- Ga2Nb2Ti3 [No. 166]: r2SCAN states at the Fermi level per eV per atom of its element (Ti 3d) 1.48, states at the Fermi level per eV per atom of its element (Nb 4d) 0.88, states at the Fermi level per eV per atom of its element (Ga 4s) 0.028, states at the Fermi level per eV per atom of its element (Ga 4p) 0.30
- GaAuCa [No. 62]: r2SCAN elastic constant (C44) 38.5 GPa, elastic constant (C55) 23.2 GPa, elastic constant (C66) 21.5 GPa
- orthorhombic I: r2SCAN+rVV10 hole mass (along c) 0.18 m_e, hole mass (along b) 0.49 m_e, hole mass (along a) 3.2 m_e
- KUB2O6 [No. 148]: r2SCAN+U shifted to the HSE06 gap refractive index at 589 nm (across c) 1.84, refractive index at 589 nm (along c) 1.69
- Sn2Ga2S5 [No. 33]: r2SCAN mean Bader charge (Ga) 1.31 e, mean Bader charge (Sn) 1.07 e, mean Bader charge (S) -0.95 e
- Fe7B3 [No. 186]: r2SCAN bulk modulus 214 GPa
- Pt4WV [No. 123]: r2SCAN states at the Fermi level 0.61 per eV per atom
- Ba2SnGe3 [Fmmm]: r2SCAN formation energy -0.5 eV per atom